| Compound | System | Method | Remark | Result |
|---|---|---|---|---|
| gas-phase reaction ZnCpCl → ZnCp + Cl | - | PBE0-D3(BJ) | - | bond dissociation enthalpy, ΔH_298 420.7 kJ mol⁻¹; ΔS(298 K, 1 bar) for the reaction 132 J/(mol K) |
| gas-phase reaction CrO2(NH2)2 → CrO2(NH2) + NH2 | - | PBE0-D3(BJ) | not checked against measurements | bond dissociation enthalpy, ΔH_298 251.3 kJ mol⁻¹; ΔS(298 K, 1 bar) for the reaction 161 J/(mol K) |
| gas-phase reaction ZrCl3Br → ZrCl3 + Br | - | r²SCAN-D4//PBE0-D3(BJ) | not checked against measurements | bond dissociation enthalpy, ΔH_298 414.9 kJ mol⁻¹ |
| gas-phase reaction Ti(MeCp)(NH2)3 → Ti(MeCp)(NH2)2 + NH2 | - | ωB97M(2)//PBE0-D3(BJ) | not checked against measurements | bond dissociation enthalpy, ΔH_298 323.4 kJ mol⁻¹ |
| gas-phase reaction SnMe3I → SnMe3 + I | - | PBE0-D3(BJ) | - | bond dissociation enthalpy, ΔH_298 295.0 kJ mol⁻¹; ΔS(298 K, 1 bar) for the reaction 132 J/(mol K) |
| gas-phase reaction SnCl3Br → SnCl2Br + Cl | - | ωB97M(2)//PBE0-D3(BJ) | - | bond dissociation enthalpy, ΔH_298 349.7 kJ mol⁻¹ |
| gas-phase reaction HfCl3(OH) → HfCl2(OH) + Cl | - | r²SCAN-D4//PBE0-D3(BJ) | not checked against measurements | bond dissociation enthalpy, ΔH_298 508.0 kJ mol⁻¹ |
| gas-phase reaction Co(CO)2(NO)(PMe3) → Co(CO)2(NO) + PMe3 | - | PBE0-D3(BJ) | this method missed its lab check; the functionals disagree widely | bond dissociation enthalpy, ΔH_298 173.9 kJ mol⁻¹; ΔS(298 K, 1 bar) for the reaction 176 J/(mol K) |
| gas-phase reaction PPhCl2 → PCl2 + Ph | - | PBE0-D3(BJ) | not checked against measurements | bond dissociation enthalpy, ΔH_298 323.6 kJ mol⁻¹; ΔS(298 K, 1 bar) for the reaction 183 J/(mol K) |
| gas-phase reaction Mg(acac)2(AsH3) → Mg(acac)2 + AsH3 | acac: acetylacetonato | PBE0-D3(BJ) | not checked against measurements; a ligand is only loosely held | bond dissociation enthalpy, ΔH_298 12.5 kJ mol⁻¹; ΔS(298 K, 1 bar) for the reaction 109 J/(mol K) |
| gas-phase reaction SnCl4(py) → SnCl4 + pyridine | py: pyridine | ωB97M(2)//PBE0-D3(BJ) | not checked against measurements | bond dissociation enthalpy, ΔH_298 65.5 kJ mol⁻¹ |
| the gas-phase reaction In(thd) → In + thd | thd: 2,2,6,6-tetramethyl-3,5-heptanedionato | CCSD(T)//PBE0-D3(BJ) | not checked against measurements; spin-orbit coupling is treated only roughly | bond dissociation enthalpy, ΔH_298 382.8 kJ mol⁻¹ |
| gas-phase reaction Sc(allyl)3 → Sc(allyl)2 + allyl | - | ωB97M-V//PBE0-D3(BJ) | not checked against measurements | bond dissociation enthalpy, ΔH_298 290.0 kJ mol⁻¹; ΔG_rxn at 298 K and 1 bar 237 kJ mol⁻¹; ΔG_rxn at 500 K and 1 bar 200 kJ mol⁻¹; ΔG_rxn at 700 K and 1 bar 164 kJ mol⁻¹ |
| gas-phase reaction TiHCl3 → TiHCl2 + Cl | - | r²SCAN-D4//PBE0-D3(BJ) | - | bond dissociation enthalpy, ΔH_298 435.0 kJ mol⁻¹ |
| gas-phase reaction Pb(NMe2)3 → Pb(NMe2)2 + NMe2 | - | ωB97M(2)//PBE0-D3(BJ) | not checked against measurements | bond dissociation enthalpy, ΔH_298 55.9 kJ mol⁻¹ |
| gas-phase reaction NbCl5(NMe3) → NbCl5 + NMe3 | - | ωB97M-V//PBE0-D3(BJ) | not checked against measurements | bond dissociation enthalpy, ΔH_298 93.4 kJ mol⁻¹; ΔG_rxn at 298 K and 1 bar 39 kJ mol⁻¹; ΔG_rxn at 500 K and 1 bar 1 kJ mol⁻¹; ΔG_rxn at 700 K and 1 bar -35 kJ mol⁻¹ |